pristine (0001) facet of β-phase Si3N4, Cl atom (bonded to Zr) of intact adsorbed ZrCl4, surface concentration Γ = 0.67 nm⁻² | HSE06 ΔSCF on r2SCAN+rVV10 geometries (remark: not checked against measurements; the surface is metastable, as it has a lower form) | Cl 2p3/2 XPS chemical shift referenced to the Cl atom bonded to Zr in the free ZrCl4 molecule: -2.27 eV
p(2×1)-O/Mo(110) (0.5 ML, threefold hollow), Cl atom (bonded to Ti, and to 3 Mo of the surface) of intact adsorbed TiCl4, surface concentration Γ = 0.89 nm⁻² | RPBE ΔSCF on r2SCAN+rVV10 geometries (remark: not checked against measurements; partly dissociated, with a bond stretched by over 18%; at best metastable, as a reacted form is lower) | Cl 2p3/2 binding energy plus the adsorbate-free surface's work function minus the 2p3/2 binding energy of Cl bonded to Ti in gaseous TiCl4: -1.94 eV
hydroxylated monoclinic HfO2(-111), with 2.3 terminal OH and 2.3 bridging OH per nm², Cl atom (bonded to Hf of the surface) of reacted SiCl2 (split into ClSi (on Hf and O) and Cl (on Hf)), coverage 0.76 per nm² | HSE06 ΔSCF on r2SCAN+rVV10 geometries (remark: not checked against measurements; other products may be lower) | Cl 2p3/2 XPS chemical shift referenced to the Cl atom bonded to Si in the free SiCl2 molecule: -3.24 eV
bare α-Al2O3(0001), Cl atom (bonded to Ti, and to Al of the surface; Cl-Ti 2.47 Å, Cl-surface Al 2.27 Å) of intact adsorbed TiCl4, coverage 0.73 per nm² | HSE06 ΔSCF on r2SCAN+rVV10 geometries (remark: not checked against measurements; partly dissociated, with a bond stretched by over 18%) | Cl 2p3/2 XPS chemical shift referenced to the Cl atom bonded to Ti in the free TiCl4 molecule: -1.17 eV